First-principles data

Ni2PtMnN (P4/mmm), uud state by LDA => electronic DOS in a window of about ±0.4 eV centered on the Fermi energy 0.974 states/eV per atom, spin polarization around the Fermi energy 2.17 %, maximum site-projected spin moment 2.625 Bohr magnetons, energy difference ΔE with respect to the FM-initialised solution -47.17 meV per Mn atom
HfWS2Te2 (P-3m1) by HSE06+D3(BJ) => electronic DOS in a window of about ±0.4 eV centered on the Fermi energy 0.377 states/eV per atom
PtMn3 (P-4m2), (100)-plane biaxial strain: +4.5% by WC => electronic DOS in a window of about ±0.4 eV centered on the Fermi energy 0.926 states/eV per atom, maximum site-projected spin moment 2.982 Bohr magnetons [observed: unstrained PtMn3 (cubic, Pm-3m): ordered moment 3 μB (for Mn, 77 K)]
Al6Co5Pt (Cmmm), lattice fixed to that of PtRu5Al6 by r²SCAN => electronic DOS in a window of about ±0.4 eV centered on the Fermi energy 0.496 states/eV per atom, spin polarization around the Fermi energy -4.09 %, maximum site-projected spin moment 0.982 Bohr magnetons
Zr5HfC3N3 (Cm), (001)-plane biaxial strain: -3.6% by PBEsol => electronic DOS in a window of about ±0.4 eV centered on the Fermi energy 0.300 states/eV per atom, E_strained − E_unstrained 55.07 meV atom⁻¹, mean biaxial stress (tension positive) -21.29 GPa
SnIn3Cu8 (R3m) by LDA => electronic DOS in a window of about ±0.4 eV centered on the Fermi energy 0.225 states/eV per atom
RuZrSi (Pnma) by BEEF-vdW => electronic DOS in a window of about ±0.4 eV centered on the Fermi energy 0.528 states/eV per atom
Ag2FeCuSb2O8 (P-4) by r²SCAN => electronic DOS in a window of about ±0.4 eV centered on the Fermi energy 0.160 states/eV per atom, spin polarization around the Fermi energy -86.72 %, Voigt–Reuss–Hill shear modulus 14.91 GPa, isotropic Young's modulus in the Voigt–Reuss–Hill (VRH) scheme 41.11 GPa, elastic tensor component C11 151.9 GPa, elastic tensor component C12 78.41 GPa
NbGa4Se8 (C2/m) by LDA => electronic DOS in a window of about ±0.4 eV centered on the Fermi energy 0.239 states/eV per atom
NbTe2 (P-6m2), -2% uniaxial deformation along [1-100] by rVV10 => electronic DOS in a window of about ±0.4 eV centered on the Fermi energy 0.816 states/eV per atom, E_strained − E_unstrained 2.585 meV atom⁻¹, uniaxial normal stress (compression negative) -1.621 GPa
TaHfTi2C2N2 (C2/m) by r²SCAN => electronic DOS in a window of about ±0.4 eV centered on the Fermi energy 0.332 states/eV per atom
ScFeAl2 (Cmcm), spins alternating (100) planes by PBEsol => electronic DOS in a window of about ±0.4 eV centered on the Fermi energy 0.950 states/eV per atom, maximum site-projected spin moment 0.000 Bohr magnetons, E − EFM (reference started ferromagnetic) 2.35 meV per Fe atom
Sn2MoZrS8 (C2/m) by GAM => electronic DOS in a window of about ±0.4 eV centered on the Fermi energy 0.465 states/eV per atom
Pt3Ti2S3Se7 (P3m1), under +3.6% shear between [11-20] and [1-100] by r2SCAN+D3(BJ) => electronic DOS in a window of about ±0.4 eV centered on the Fermi energy 0.222 states/eV per atom, E_strained − E_unstrained 4.469 meV atom⁻¹, shear stress 1.919 GPa
Mo2NbHfN4 (P-3m1), ordered P-3m1 structure with 33% unlike-atom pairs by r²SCAN => electronic DOS in a window of about ±0.4 eV centered on the Fermi energy 0.498 states/eV per atom, ΔE relative to the P3m1 configuration 0.010 meV atom⁻¹
Zn5FeZr6 (Immm) by r²SCAN => electronic DOS in a window of about ±0.4 eV centered on the Fermi energy 0.574 states/eV per atom, spin polarization around the Fermi energy 32.90 %, maximum site-projected spin moment 1.573 Bohr magnetons
NbVO4 (Cmm2), uud state by EV93 => electronic DOS in a window of about ±0.4 eV centered on the Fermi energy 0.568 states/eV per atom, spin polarization around the Fermi energy 28.77 %, maximum site-projected spin moment 1.554 Bohr magnetons
VNi3Se4 (Ima2) by PBEsol => electronic DOS in a window of about ±0.4 eV centered on the Fermi energy 0.775 states/eV per atom, spin polarization around the Fermi energy 5.25 %, maximum site-projected spin moment 0.533 Bohr magnetons, ΔE relative to the P-43m configuration 98.25 meV atom⁻¹
Ti2CrCN2 (Fmm2), at 8 GPa by r²SCAN => electronic DOS in a window of about ±0.4 eV centered on the Fermi energy 0.262 states/eV per atom, maximum site-projected spin moment 2.234 Bohr magnetons
Co5MoTa6 (Immm) by mBEEF (remark: not the ground state) => electronic DOS in a window of about ±0.4 eV centered on the Fermi energy 0.509 states/eV per atom, spin polarization around the Fermi energy 39.34 %, maximum site-projected spin moment 1.683 Bohr magnetons
Mn3Pd7 (C2/m), no spin by LDA => electronic DOS in a window of about ±0.4 eV centered on the Fermi energy 1.669 states/eV per atom
VLuO3 perovskite, under 5 GPa pressure by PBEsol => electronic DOS in a window of about ±0.4 eV centered on the Fermi energy 0.468 states/eV per atom, spin polarization around the Fermi energy 97.39 %, maximum site-projected spin moment 1.770 Bohr magnetons [observed: VLuO3 (distorted perovskite, Pnma) at ambient pressure: ordered moment 1.18 μB (for V, 4.2 K, neutron diffraction)]
Pd2SbTe3 (P-3m1) by r²SCAN => electronic DOS in a window of about ±0.4 eV centered on the Fermi energy 0.455 states/eV per atom, Voigt–Reuss–Hill shear modulus 26.37 GPa, isotropic Young's modulus in the Voigt–Reuss–Hill (VRH) scheme 68.91 GPa, elastic tensor component C11 104.1 GPa, elastic tensor component C12 46.38 GPa, elastic tensor component C13 41.64 GPa
Sn3In3Au4Sb2 (R3m) by HSE06 => electronic DOS in a window of about ±0.4 eV centered on the Fermi energy 0.376 states/eV per atom